Simulation summary

We ran PBEsol on the fcc Cu(001) / Si-terminated C11b MoSi2(001) junction (listed from the bottom up, matched at 8:5 surface cells, strained by up to 0.1%, each crystal's close-packed rows turned from the last one's by 18°) (remark: the same calculation in r2SCAN missed its lab check; an idealized interface) and found that its work of adhesion between lower Cu and upper MoSi₂ is 3.17 J m-2.

When one HCl molecule in amorphous fluorinated silicon oxide (SiOF) with 7 at.% fluorine (simulation cell Si₃₆F₈O₆₈) (at one cell's lowest site, centred 3.09 Å from the nearest atom of the undisturbed glass, closest contact H to O 2.14 Å, at rest) is calculated with r2SCAN+rVV10 (remark: the glass is a bond-switching model), the net molecular charge (Bader) is 0.01 e, the intramolecular bond distance is 1.289 Å, the Δr_max of the host atoms is 0.30 Å and the glass strain energy is 0.02 eV.

We ran ωB97M-V//ωB97X-D3(BJ) on the ion-pair process e⁻ + GaCl₂(AsH₃) → [GaCl₂]⁻ + [AsH₃]⁺ + e⁻ (gas phase) (remark: not checked against measurements) and found that its thermochemical threshold Eth(0 K) is 6.92 eV.

When off-center substitutional C at the W site in tetragonal W₅Si₃ in I4/mcm (the 16k W site) is calculated with PBEsol (remark: not checked against measurements), the E_f − E_f,min for C sites, W-rich limit bounded by zero native defect formation energy is 1.85 eV, the E_f − E_f,min for C sites, Si-rich limit bounded by zero native defect formation energy is 0.75 eV and the defect formation energy relative to the lowest-energy C site, with chemical potentials halfway between their extremes is 0.81 eV.

We ran RPBE on r2SCAN+rVV10 geometries on one Sb atom on free-standing monolayer h-BN with a four-atom hole (one N and its three neighbours) (remark: the same calculation in r2SCAN+rVV10 missed its lab check; the top is a crossing of two electronic states) and found that its relative energy of the permeation transition state (reference: isolated atom) is -4.46 eV and its energy at the through-sheet saddle point with respect to an adatom on the defect-free sheet is -4.58 eV.

When the reaction Ti-O + NH3 → Ti-NH2 + H-O of one molecule with one Ti-O bond in glassy TiO₂ (mean over 3 typical bonds) is calculated with PBE0-D3(BJ) on r2SCAN+rVV10 geometries (remark: barely checked against measurements; a learned potential made the glass; probably about 0.2 eV too low, to judge by coupled cluster on molecules; the search is unsure in glasses with a metal; at some sites the attacked bond doesn't fully break), the transition state energy ETS (referenced to the free gas and pristine glass) is 2.15 eV.

We ran r2SCAN+rVV10 on the etch step HBr(g) → Br (on 3 Ir) + H (on 1 Ir) (HBr breaking its H-Br bond) on Ir(111) at zero adsorbate coverage (1.02 nm² cell) (remark: not checked against measurements) and found that its reaction energy with the separated reactants as the zero of energy is -1.86 eV.

We ran LC-ωPBE-D3(BJ)/SMD//B3LYP-D4 on the aqueous cleavage of the Ti-O bond of Ti(OH)2F-OTi(OH)3 (a cluster model of TiO2) by OH⁻ (3 further explicit waters, etchant at 1 mol/L, hydrolysis) (remark: this method missed its lab check; includes the metal's uptake of water; the metal may hold too few waters; forms with a further bridge, which can be much lower, were left out) and found that its free energy of the pre-reaction complex with respect to the isolated reactants at 25 °C is -50.1 kJ mol⁻¹, its ΔG(separated reactants → TS) at 25 °C for Ti–O rupture is -8.2 kJ mol⁻¹ and its relative Gibbs energy of the post-reaction complex (25 °C, separated reactants as zero) is -21.7 kJ mol⁻¹.

We ran HSE06 on r2SCAN geometries on an In atom (bonded to 5 O; to 6 O without the defect; 3.82 Å from the defect) at an O vacancy (charge +2; the missing O was bonded to 2 In and 1 Ga; nearest metals Ga at 2.1 Å, In at 2.4 Å, In at 2.8 Å, Ga at 3.5 Å and In at 3.8 Å) in non-crystalline InGaZnO₄ formed by cooling at 270 kelvin per picosecond (remark: such values missed their lab check, which had only other elements; a learned potential made the glass; includes a lasting rearrangement of the glass) and found that its C_Q(¹¹⁵In) is 307 MHz.

We ran PBEsol (partly with r2SCAN force constants) + T-matrix on Ta on Si's site in zinc-blende GeSi in F-43m (ordered model, charge +1, Ta relaxed off the site, like an interstitial beside a vacancy) (remark: not checked against measurements; from a small supercell, whose images affect the defect strongly; the real, disordered material conducts heat much less well; the force constants are rough) and found that its frequency of resonant phonon scattering is 1.5 THz.

When a surface N atom (bonded to 2 H and Si, and to Si of the adsorbate; donating 2 H bonds to N; 0.1 Å below the adsorbate-free surface's top heavy atom) beside intact adsorbed Si2Cl6 on (0001) face of beta-Si₃N₄ bearing 6.0 NH₂ and 6.0 NH species per square nanometre (coverage 0.67 per nm²) is calculated with r2SCAN on r2SCAN+rVV10 geometries, the initial-state Bader charge of N (no core hole) is -1.83 e and the Bader charge of N with the core hole (hole charge included) is -1.56 e.

When a W cluster with 2 atoms on θ-TaN(0001), the next N sites being fully occupied by NH (lowest form found, unreacted with the surface) is calculated with RPBE (remark: the same calculation in r2SCAN+rVV10 missed its lab check; rests on an intact structure that is metastable against reacting with the surface; an idealized termination), the energy gain per atom on clustering of isolated adatoms (positive if clustering is favorable) is 0.25 eV, the ΔE for detaching one adatom to infinite separation on the surface is 0.51 eV, the energy per atom above the bulk-metal reference is 3.83 eV and the cohesive energy per atom of the adsorbed cluster, including its bonding to the surface, vs. free atoms (positive = bound) is 3.83 eV.

We ran PW6B95-D3(BJ)//ωB97X-D3(BJ) on the gas-phase formation of In(CH₃O)Cl₂ and HCl from InCl₃ and CH₃OH by protonolysis and found that its reaction enthalpy ΔHr (298 K) is 83.1 kJ mol⁻¹.

We ran a collision-limit estimate on ωB97M-V//PBE0-D3(BJ) on the gas-phase reaction Hf(CH2SiMe3)Cl3 → HfCl3 + CH2SiMe3 (remark: not checked against measurements) and found that its log₁₀ of the upper-bound high-pressure-limit rate coefficient in s⁻¹ at 200 °C is -17.6, its log₁₀ of the upper-bound high-pressure-limit rate coefficient in s⁻¹ at 300 °C is -11.1 and its log₁₀ of the upper-bound high-pressure-limit rate coefficient in s⁻¹ at 400 °C is -6.5.

We ran HSE06 on r2SCAN geometries on an O atom (bonded to 2 In and 1 Zn; to 2 In and 2 Zn without the defect; 1.55 Å from the defect) at interstitial H (charge -1; as a hydroxyl; nearest metals Zn at 2.3 Å, Zn at 2.4 Å, Zn at 2.5 Å, In at 2.8 Å and Zn at 3.0 Å) in a-InZnO (In:Zn = 1:2) (remark: such values missed their lab check; a learned potential made the glass; metals trap two of the electrons, and in HSE06 such forms are almost never as stable as charge +1) and found that its ¹⁷O quadrupolar coupling constant C_Q is -4.04 MHz.

We ran PBEsol on rhombohedral YIr₃ in R3̄m (r2SCAN structure) and found that its ρ₀λ product along a (constant mean free path approximation) is 15.1 ×10⁻¹⁶ Ω m², its ρ₀λ product along c (constant mean free path approximation) is 12.6 ×10⁻¹⁶ Ω m² and its resistivity-mean free path product ρλ in the constant-λ approximation (from the orientationally averaged conductivity) is 14.1 ×10⁻¹⁶ Ω m².